DFT results

When the surface reaction CHCHCHCHCCH(a) → CHCHCH(a) + CHCCH(a) over Si-terminated PtSi(011) (axes b < a < c) is calculated with RPBE//rev-vdW-DF2 (remark: not checked against measurements), the ΔrE for separately adsorbed species is 0.12 eV. When the reaction Ir(hfac)(CO)2* + O* → Ir(hfac)(CO)* + CO2* on Ir(111) (hfac: hexafluoroacetylacetonate) is calculated with r²SCAN+rVV10//rev-vdW-DF2 (remark: this method puts whole depositions too far uphill), the ΔrE for separately adsorbed species is 0.77 eV. When the reaction cyclo[C(CCH3)CCHCHCH]* → cyclo[C(CCH3)CCCHCH]* + H* on Ni/Si-terminated NiSi(111) is calculated with RPBE//rev-vdW-DF2 (remark: not checked against measurements), the ΔrE for separately adsorbed species is -0.36 eV. When the reaction CH2CH* → CH2* + CH* on Si-terminated C54-TiSi2(111) is calculated with r²SCAN+rVV10//rev-vdW-DF2 (remark: not checked against measurements), the ΔrE for separately adsorbed species is 0.24 eV. We ran optB88-vdW//rev-vdW-DF2 on the bond scission of adsorbed CH3CHO that gives CH3CO* and H* on tungsten (110) (remark: not checked against measurements) and found that its ΔrE for separately adsorbed species is -0.66 eV. When Ta(NH2)F* → TaF* + NH2* on TaN(10-11) (ε phase, N-term.) is calculated with optB88-vdW//rev-vdW-DF2 (remark: this method puts whole depositions too far uphill), the ΔrE for separately adsorbed species is -0.09 eV. When the reaction CH3OH* → CH2OH* + H* on Pt(111) is calculated with r²SCAN+rVV10//rev-vdW-DF2 (remark: not checked against measurements), the ΔrE for separately adsorbed species is -0.37 eV. When the reaction CH3C(C)O* → CH3CC* + O* on Al-terminated RuAl(100) is calculated with rev-vdW-DF2 (remark: not checked against measurements), the ΔrE for separately adsorbed species is 0.34 eV. When Cl scission step SiCl2OC(CH3)(CHC(CH3)(O))* → SiClOC(CH3)(CHC(CH3)(O))* + Cl* on the Si termination of CoSi2(111) is calculated with optB88-vdW//rev-vdW-DF2 (remark: not checked against measurements), the ΔrE for separately adsorbed species is 0.11 eV. When the reaction hfac* + N2H4* → Hhfac* + NH2NH* on Rh(211) (Hhfac: hexafluoroacetylacetone (enol), hfac: hexafluoroacetylacetonate) is calculated with rev-vdW-DF2 (remark: not checked against measurements), the ΔrE for separately adsorbed species is -0.22 eV. We ran optB88-vdW//r²SCAN+rVV10 on the reaction HfCp2Cl2 → Hf(C5H5)2Cl* + Cl* (HfCp2Cl2 = dichlorobis(cyclopentadienyl)hafnium) at a full inhibitor layer of acetylacetone (enol) (bound by Hacac → C5H7O2* + ½ H2; 2.7 per nm²), less one molecule per cell, on bare Cu(111) surface (simulation cell cross-section 1.48 nm²) (remark: not checked against measurements; the inhibitors move aside, over an unknown barrier) and found that its reaction energy from the separated reactants to the adsorbed products is -0.37 eV. We ran r²SCAN+rVV10//rev-vdW-DF2 on the bond scission of adsorbed CHCHCHCH(CH)O that gives CHCHCHCH(C)O* and H* on molybdenum (111) (remark: not checked against measurements) and found that its ΔrE for separately adsorbed species is -0.72 eV. When the surface dissociation step CH3CHNCH3* + * → CH3CNCH3* + H* on Al/Ir-terminated IrAl(110) is calculated with optB88-vdW//rev-vdW-DF2 (remark: not checked against measurements), the ΔrE for separately adsorbed species is -0.49 eV. When decomposition of adsorbed CNH to adsorbed NH and adsorbed atomic carbon on Al-terminated Al3Ta(110) is calculated with rev-vdW-DF2 (remark: not checked against measurements), the ΔrE for separately adsorbed species is -0.64 eV. We ran rev-vdW-DF2 on the decomposition Si2H6* → SiH3SiH2* + H* over MnP-structured RhSi (011), Si termination, axes b < a < c (remark: not checked against measurements; an adsorbate has partly split) and found that its ΔrE for separately adsorbed species is -1.08 eV. When the etch step (*N)2SiF2 + HF(g) → (*N)SiF3 + *NH (HF breaking the Si-N back bond; once the site has reacted with 1 HF) on a-Si3N4 (NH2 areal density = 4.3 nm⁻², NH areal density = 4.3 nm⁻²) (Si center, neighbors before reaction F (1.59 Å), F (1.61 Å), N (1.73 Å) and N (1.75 Å), scission of the 1.73 Å bond, 1.16 nm² cell) is calculated with rev-vdW-DF2//r²SCAN+rVV10 (remark: not checked against measurements; one patch of a glass that a learned potential made; one site of one small amorphous model; other bonds change too; the surface is metastable, as it has a lower form), the reaction energy ΔE at the best site identified (product minus isolated reactants) is -1.27 eV.